First-principles data

Formula, Space group, Case, Functional, Remark, Result
wurtzite BeO, #186, "Hf interstitial migration, path: the lowest for long-range travel within one plane, charge +2", DFT (PBEsol), not checked against measurements, migration barrier 2.09 eV
TiB2, P6/mmm, "Bi migration by the vacancy mechanism, on Ti's site, paired with a vacancy of Ti", PBEsol on r2SCAN geometries, not checked against measurements; an upper bound; activation energies built on it missed their lab check, "activation energy for migration within the (001) plane 5.74 eV; E_m (3D), upper bound 8.88 eV; highest saddle-point energy for solute jumps, relative to the most stable solute–vacancy pair 1.00 eV"
MoSi2, #139, "vanadium diffusion via vacancies, substituting for Mo, as a complex with a vacant Mo site", PBEsol on r2SCAN geometries, not checked against measurements; an upper bound; activation energies built on it missed their lab check, "activation energy for migration within the (001) plane 6.20 eV; E_m (3D), upper bound 8.51 eV; highest saddle-point energy for solute jumps, relative to the most stable solute–vacancy pair 5.63 eV"
NbN, #187, Ni interstitial migration, optB86b-vdW on r2SCAN geometries, not checked against measurements, "activation energy for migration within the (001) plane 3.80 eV; E_m (3D), upper bound 3.99 eV; solution energy at the highest saddle point, relative to bulk Ni 9.58 eV"
Os, #194, "Ta diffusion via vacancies, substituting for Os, as a complex with a vacant Os site", DFT (r2SCAN), not checked against measurements, "activation energy for migration within the (001) plane 3.22 eV; E_m (3D), upper bound 3.35 eV; highest saddle-point energy for solute jumps, relative to the most stable solute–vacancy pair 2.24 eV; binding energy of the solute–vacancy pair (positive values mean binding) 0.18 eV"
Nb4N3, #139, In interstitial migration, RPBE on r2SCAN geometries, not checked against measurements, "activation energy for migration within the (001) plane 2.65 eV; E_m (3D), upper bound 3.49 eV; solution energy at the highest saddle point, relative to bulk In 10.21 eV"
TiRu, #221, "Mn diffusion via vacancies, substituting for Ru, as a complex with a vacant Ru site", PBEsol on r2SCAN geometries, not checked against measurements; an upper bound; activation energies built on it missed their lab check, "3D migration barrier 4.16 eV; highest saddle-point energy for solute jumps, relative to the most stable solute–vacancy pair 3.56 eV"
diffusion of the pair of substitutional Ti and a vacancy on Si sites along the (112)[1-10] symmetric tilt grain boundary in C11b WSi2, -, -, RPBE, not checked against measurements, [11-1] migration barrier 4.06 eV
Ir, #225, "Rh diffusion via vacancies, substituting for Ir, as a complex with a vacant Ir site", PBEsol on r2SCAN geometries, not checked against measurements, "3D migration barrier 2.78 eV; highest saddle-point energy for solute jumps, relative to the most stable solute–vacancy pair 2.43 eV; binding energy of the solute–vacancy pair (positive values mean binding) 0.00 eV"
HfC, #225, "Na diffusion via vacancies, substituting for Hf, as a complex with a vacant Hf site", optB86b-vdW on r2SCAN geometries, not checked against measurements; a lower path may be missing; activation energies built on it missed their lab check, "3D migration barrier 5.26 eV; highest saddle-point energy for solute jumps, relative to the most stable solute–vacancy pair 4.02 eV"
ZrN, Fm-3m, "Ca migration by the vacancy mechanism, on Zr's site, paired with a vacancy of Zr", PBEsol on r2SCAN geometries, not checked against measurements; activation energies built on it missed their lab check, "3D migration barrier 4.62 eV; highest saddle-point energy for solute jumps, relative to the most stable solute–vacancy pair 3.41 eV"
TiSi2, #63, "In diffusion via vacancies, substituting for Si, with an Si vacancy partner, cell setting a < c < b", PBEsol on r2SCAN geometries, not checked against measurements; activation energies built on it missed their lab check, "migration barrier E_m (∥ [100]) 0.73 eV; upper limit of the migration energy within the (010) plane 0.76 eV; E_m (3D), upper bound 2.26 eV; highest saddle-point energy for solute jumps, relative to the most stable solute–vacancy pair 0.30 eV"
NbSi2, #180, Cr interstitial migration, DFT (r2SCAN), not checked against measurements, "migration barrier E_m (∥ [001]) 1.77 eV; 3D migration barrier 1.81 eV; solution energy at the highest saddle point, relative to bulk Cr 4.73 eV"
AlOs, #221, "Pd diffusion via vacancies, substituting for Al, as a complex with a vacant Al site", DFT (r2SCAN), "not checked against measurements; a lower, disordered structure isn't counted; an upper bound; activation energies built on it missed their lab check", "3D migration barrier 4.15 eV; highest saddle-point energy for solute jumps, relative to the most stable solute–vacancy pair 1.24 eV"
NbC, #225, "K diffusion via vacancies, substituting for Nb, as a complex with a vacant Nb site", optB86b-vdW on r2SCAN geometries, not checked against measurements; an upper bound; activation energies built on it missed their lab check, "3D migration barrier 4.19 eV; highest saddle-point energy for solute jumps, relative to the most stable solute–vacancy pair 3.20 eV"
W, Pm-3n, "Rh migration by the vacancy mechanism, on W's site, paired with a vacancy of W", PBEsol on r2SCAN geometries, not checked against measurements, "3D migration barrier 3.20 eV; highest saddle-point energy for solute jumps, relative to the most stable solute–vacancy pair 2.91 eV; binding energy of the solute–vacancy pair (positive values mean binding) 0.23 eV"